Computed values

DFT-PBEsol gives Cu<sub>2</sub>Ga<sub>3</sub> [P-3m1] (in the Cu<sub>2</sub>Al<sub>3</sub> lattice) (remark: without LO-TO splitting) a top optical phonon of 235 cm⁻¹.
DFT-HSE06 gives InMnGaF<sub>6</sub> [P312] (+1.5% biaxial strain parallel to (0001)) a volume of 17.3 Å³ per atom.
WC gives LiIn3 [I4/mmm] a density of states within about 0.2 eV of the Fermi level of 0.361 states/eV per atom and a mean Fermi velocity of 11.49 10⁵ m/s.
DFT-r2SCAN gives LaAgO [P4/nmm] a lattice constant a of 4.041 Å, a lattice constant c of 7.852 Å, a density of 6.805 g/cm³ and a mean distance to the nearest neighbour of 2.587 Å.